With transition-state theory on RPBE//r2SCAN+rVV10, we obtain for the reaction O-WF5* + SiH4 → O-WHF4* + SiH3F (ligand swap with a co-reactant; following O-H* + WF6 → O-WF5* + HF; the grafted W is bonded to one O of the surface) on α-cristobalite SiO$_2$(101) with 4.9 single Si-OH groups per nm² (cell cross-section 1.63 nm² parallel to the surface) (remark: not checked against measurements) a base-10 logarithm of the per-site rate (s⁻¹, per free site) of barrier crossing from the gas at 1 Torr and 100 °C of -18.9, a base-10 logarithm of the per-site rate (s⁻¹, per free site) of barrier crossing from the gas at 1 Torr and 200 °C of -14.6, a base-10 logarithm of the per-site rate (s⁻¹, per free site) of barrier crossing from the gas at 1 Torr and 300 °C of -11.7 and a base-10 logarithm of the per-site rate (s⁻¹, per free site) of barrier crossing from the gas at 1 Torr and 400 °C of -9.7.
With transition-state theory on rev-vdW-DF2//r2SCAN+rVV10, we obtain for the etch step (*Si)2(*SiH)Si(OH) + H2O(g) → (*Si)2Si(OH)2 + *SiH2 (H2O breaking the Si-Si dimer bond) on Si(100)-(2×1) with mixed OH/H termination, one OH and one H on every dimer, all OH on a common side of the row (simulation cell with a 1.18 nm² cross-section parallel to the surface) (remark: r2SCAN+rVV10 missed its lab check on barriers) a log10 of the rate per empty site in s⁻¹ for gas-phase reactant at 1 Torr crossing the barrier at 25 °C of -12.3, a log10 of the rate per empty site in s⁻¹ for gas-phase reactant at 1 Torr crossing the barrier at 250 °C of -6.4, a log10 of the rate per empty site in s⁻¹ for gas-phase reactant at 1 Torr crossing the barrier at 600 °C of -3.1, a log10 of the rate coefficient in s⁻¹ for crossing the activation barrier from the adsorbed state, 25 °C of -11.1, a log10 of the rate coefficient in s⁻¹ for crossing the activation barrier from the adsorbed state, 250 °C of -1.3 and a log10 of the rate coefficient in s⁻¹ for crossing the activation barrier from the adsorbed state, 600 °C of 4.0.